We ran HSE06 on an N dangling bond back-bonded to two Si with F added, near the interface of Si₃N₄ with the polar faces of GaN (2.7 Å into the amorphous Si3N4 from interface 1, the Ga face, (0001), of GaN against Si3N4) (remark: one site in one model; the site was built around H, so may be tight; a lower structure may be missing; not checked against measurements) and found that its F binding energy (positive if bound) relative to interstitial F 4.7 Å into amorphous Si₃N₄, Fermi level at the VBM of GaN is 0.32 eV.
When the Au–Ge complex (Au(Si)–Ge(Si)) in Si (charge +1, spin 1, about Cs symmetry, nucleus: Si with 3 Si at 2.34 to 2.37 Å and 1 Au at 2.43 Å, 2.43 Å from the atom with the most spin, mean of 2 alike) is calculated with HSE06 (remark: the ground state is unsure; the isotropic part lacks core polarization), the ²⁹Si isotropic hf coupling (Axx + Ayy + Azz)/3 is -36.8 MHz and the ²⁹Si dipolar hyperfine coupling T (A∥ = a_iso + 2T) is -15.0 MHz.
When the aqueous oxidation of the Si-H bond of Si-H at a corner of a ten-atom cage cut from silicon and capped with H, as on a (111) face (a cluster model of silicon) by H2O2 with HF (3 further explicit waters, etchant at 1 mol/L, its parts already together, one-step oxidation) is calculated with PBE0-D3(BJ)/SMD//B3LYP-D4 (remark: this method missed its lab check; the change with temperature is unreliable), the log10 of the pseudo-first-order Eyring rate constant per bond in s⁻¹ at 80 °C and 1 mol/L preassociated etchant is -8.1.
We ran rev-vdW-DF2 on the band of the Si-O stretch of OH bonded to Si (mixed with the bend of OH bonded to Si; motion of the slab's own bonds; the higher in wavenumber of 2 such; one mode per cell) at the reacting site after the step O-H* + SiMe3(OEt) → O-SiMe2(OEt)* + CH4 on a-SiO₂ (4.1 OH/nm²) (1.5 nm² cell) (remark: such values missed their lab check in r2SCAN+rVV10; one small patch, and a learned potential made the glass; the product may have lower forms) and found that its ω_harm is 975 cm-1.
We ran r2SCAN with HSE06 band edges on a N dopant on an O site in WO₃ (P2₁/c) (on the 4e site with 2 W neighbours at a mean 1.97 Å) (remark: this method missed its lab check) and found that its most positive thermodynamically stable charge state is 5 e and its minimum stable charge state is -1 e.
When O_i near the a-Al₂O₃/a-SiO₂ interface (0.9 Å into the amorphous Al2O3 from interface 2, bonded to 4 Al at charge +2, bonded to 4 Al at charge -2) is calculated with HSE06 (remark: one site in one model; a metastable level; the glass itself may hold the carrier; the defect moves or rebonds away from this site; not converged with the cell's size; an unsure charge correction; this method missed its lab check; includes rebonding), the unrelaxed trap level (+2 → +1, initial-state geometry) above the valence band top of amorphous Al₂O₃ is 5.28 eV, the structural relaxation energy after vertical charging, q = +2 to q = +1 is 4.76 eV and the configuration coordinate displacement ΔQ for the +2/+1 transition is 11.7 amu^½ Å.
We ran r2SCAN on HSE06 geometries on the As–N complex (As(C)–N(C)) in diamond (C) (charge +1, spin 1/2, about Cs symmetry, nucleus: C with 4 C at 1.49 to 1.55 Å, 1.49 Å from the atom with the most spin) (remark: in a test radical the isotropic part was over 25% off the all-electron value) and found that its A_iso(¹³C) is -16.9 MHz and its ¹³C anisotropic hyperfine parameter b (A∥ = a + 2b) is 0.74 MHz.
We ran r2SCAN+rVV10 on r2SCAN geometries on a single interstitial Ni atom in a-Al₂SiO₅ (charge 0, mean over cells) (remark: not checked against measurements; a learned potential made the glass) and found that its barrier for 10 Å migration out of its deepest site is 1.64 eV.
When the H–H complex (Hᵢ–Hᵢ) in ZrSiO₄ (I4₁/amd) (charge -1, spin 1/2, about C1 symmetry, nucleus: O with 1 Si at 1.61 Å and 2 Zr at 2.18 to 2.27 Å, 2.27 Å from the atom with the most spin) is calculated with PBEsol on HSE06 geometries (remark: this charge is never the stable one), the a_iso(¹⁷O) is 3.07 MHz, the anisotropic ¹⁷O hyperfine coupling constant b (A∥ = a + 2b) is -1.51 MHz, the ¹⁷O NQCC is 2.94 MHz and the site spin magnetisation (Voronoi-cell integration) is 0.018 electrons.
When interstitially incorporated H close to where the SiO₂ film meets the 4H-SiC(1-100) substrate (1.8 Å into the amorphous SiO2 from interface 2, bonded to 1 O at charge +1, bonded to 1 O at charge -1) is calculated with HSE06 (remark: one site in one model; involves a charge that breaks a bond of the interface's own; the H stays a proton, with its electrons on the stack's own atoms; this method missed its lab check), the effective Hubbard correlation energy U of the defect at charge 0 is 0.57 eV.
When the N–Cu complex (N(O)–Cuᵢ) in m-HfO₂ (charge +1, spin 1/2, on the O site with 3 Hf at a mean 2.08 Å, about C1 symmetry, nucleus: O with 1 Cu at 1.95 Å and 3 Hf at 2.15 to 2.19 Å, 1.95 Å from the atom with the most spin, mean of 2 alike) is calculated with r2SCAN on HSE06 geometries (remark: in a test radical the isotropic part was over 25% off the all-electron value), the a_iso(¹⁷O) is -52.3 MHz and the anisotropic ¹⁷O hyperfine coupling constant b (A∥ = a + 2b) is -19.0 MHz.
We ran r2SCAN with a full core hole on an O atom (of a hydroxyl; neighbours In at 2.14 Å (which has 5 O), In at 2.27 Å (6 O), In at 2.42 Å (6 O); H at 1.015 Å; 1.02 Å from the defect) at interstitial H (charge +1; as a hydroxyl; nearest metals In at 2.5 Å, In at 2.6 Å, In at 2.7 Å, In at 2.8 Å and In at 2.9 Å) in glassy In₂O₃ (1 eV broadening, energy scale calibrated to ZnO's measured peak) (remark: not checked against measurements; a learned potential made the glass) and found that its oxygen K-edge photoabsorption cross section at peak 1 of 2 is 0.94 Mb and its O K-edge XAS peak cross-section (peak 2 of 2) is 1.60 Mb.